First-principles data

V2Sn3S10 [C2/m], sheet, 1 layer; PBEsol+DMFT; max. long-lived d moment (PM state): 0.803 μ_B; instantaneous d-shell moment (maximum over sites): 1.885 μ_B; quasi-particle mass in units of the bare band mass: 1.683
rhombohedral cadmium metastannate, substitutional Mn impurity at the Sn site (MnSn), 1/8 substitution; PBEsol+DMFT; max. long-lived d moment (PM state): 3.000 μ_B; instantaneous d-shell moment (maximum over sites): 3.199 μ_B
B2CrO6Zn [R-3], neutral antisite Zn on the Cr sublattice (ZnCr), simulation box of 40 atoms; PBEsol+DMFT; max. long-lived d moment (PM state): 2.616 μ_B; instantaneous d-shell moment (maximum over sites): 2.897 μ_B
GeMn9Si2 [P-3m1]; PBEsol+DMFT; max. long-lived d moment (PM state): 2.536 μ_B; instantaneous d-shell moment (maximum over sites): 3.006 μ_B